formula & space group & method & remark & result \\
\hline
GaAl$_4$As$_2$N$_3$ & C2 & PET-OMAD-S (machine-learned potential) & - & G$_{Hill}$ 72.78 GPa; Hill-averaged Young's modulus 182.9 GPa; Hill-averaged Poisson ratio 0.257; Vickers hardness (empirical model) 10.99 GPa; polycrystalline longitudinal elastic wave velocity v$_l$ 7.237 km/s; v$_t$ (polycrystal) 4.141 km/s \\
Nb$_2$Ru$_2$CN & Imm2 & PET-OMAD-S (machine-learned potential) & - & G$_{Hill}$ 80.64 GPa; Hill-averaged Young's modulus 216.4 GPa; Hill-averaged Poisson ratio 0.342; polycrystalline longitudinal elastic wave velocity v$_l$ 5.998 km/s; v$_t$ (polycrystal) 2.940 km/s; θ$_D$ from the mean sound velocity 426.1 K \\
Cd$_4$MgBeSe$_5$Te & Cm & PET-OMat-S (machine-learned potential) & - & G$_{Hill}$ 16.59 GPa; Hill-averaged Young's modulus 44.33 GPa; Hill-averaged Poisson ratio 0.336; polycrystalline longitudinal elastic wave velocity v$_l$ 3.687 km/s; v$_t$ (polycrystal) 1.832 km/s; θ$_D$ from the mean sound velocity 201.2 K \\
Sr$_2$CaLaIr & P4/mmm & PET-MAD-S 1.6 (machine-learned potential) & - & G$_{Hill}$ 16.73 GPa; Hill-averaged Young's modulus 42.80 GPa; elastic modulus C$_{11}$ 55.81 GPa; elastic modulus C$_{12}$ 6.44 GPa; elastic modulus C$_{13}$ 23.10 GPa; elastic modulus C$_{33}$ 92.02 GPa \\
AgAlSeTe & Cc & MACE-MPA-0 (machine-learned potential) & - & G$_{Hill}$ 15.15 GPa; Hill-averaged Young's modulus 40.67 GPa; Hill-averaged Poisson ratio 0.342; polycrystalline longitudinal elastic wave velocity v$_l$ 3.555 km/s; v$_t$ (polycrystal) 1.742 km/s; θ$_D$ from the mean sound velocity 191.0 K \\
Sr$_2$GeN$_2$F$_2$ & P$\bar{3}$m1 & PET-MAD-S 1.6 (machine-learned potential) & - & G$_{Hill}$ 11.35 GPa; Hill-averaged Young's modulus 32.11 GPa; elastic modulus C$_{11}$ 85.82 GPa; elastic modulus C$_{12}$ 40.92 GPa; elastic modulus C$_{13}$ 47.51 GPa; elastic modulus C$_{33}$ 140.8 GPa \\
AuPbAsO$_4$ & P$\bar{1}$ & MACE-MPA-0 (machine-learned potential) & doubtful: it relaxed to a cell whose proportions differ from the given one's by over 8% & G$_{Hill}$ 12.29 GPa; Hill-averaged Young's modulus 31.85 GPa; Hill-averaged Poisson ratio 0.296; polycrystalline longitudinal elastic wave velocity v$_l$ 2.458 km/s; v$_t$ (polycrystal) 1.322 km/s; θ$_D$ from the mean sound velocity 166.7 K \\
SrAg$_2$GaZn & Imm2 & PET-OMAD-S (machine-learned potential) & doubtful: it relaxed to a cell whose proportions differ from the given one's by over 8% & G$_{Hill}$ 14.04 GPa; Hill-averaged Young's modulus 39.06 GPa; Hill-averaged Poisson ratio 0.391; polycrystalline longitudinal elastic wave velocity v$_l$ 3.373 km/s; v$_t$ (polycrystal) 1.428 km/s; θ$_D$ from the mean sound velocity 173.8 K \\
TaOsP & P-62m & PET-MAD-S 1.6 (machine-learned potential) & - & G$_{Hill}$ 98.26 GPa; Hill-averaged Young's modulus 261.4 GPa; elastic modulus C$_{11}$ 464.0 GPa; elastic modulus C$_{12}$ 206.7 GPa; elastic modulus C$_{13}$ 164.9 GPa; elastic modulus C$_{33}$ 343.9 GPa \\
half-Heusler HfCoBi & - & PET-OMat-S (machine-learned potential) & - & G$_{Hill}$ 68.79 GPa; Hill-averaged Young's modulus 173.1 GPa; elastic modulus C$_{11}$ 241.2 GPa; elastic modulus C$_{12}$ 58.60 GPa; elastic modulus C$_{44}$ 56.84 GPa; Hill-averaged Poisson ratio 0.259 \\
ordered Ga$_{0.75}$Al$_{0.25}$As$_{0.25}$Sb$_{0.75}$ & P3m1 & PET-OMAD-S (machine-learned potential) & - & G$_{Hill}$ 28.42 GPa; Hill-averaged Young's modulus 72.11 GPa; elastic modulus C$_{11}$ 90.72 GPa; elastic modulus C$_{12}$ 36.06 GPa; elastic modulus C$_{13}$ 25.79 GPa; elastic modulus C$_{33}$ 111.8 GPa \\
Zn6TeS4Se & Cm & Stillinger-Weber (force field) & - & G$_{Hill}$ 34.06 GPa; Hill-averaged Young's modulus 89.78 GPa; Hill-averaged Poisson ratio 0.318; polycrystalline longitudinal elastic wave velocity v$_l$ 5.268 km/s; v$_t$ (polycrystal) 2.721 km/s; θ$_D$ from the mean sound velocity 324.3 K \\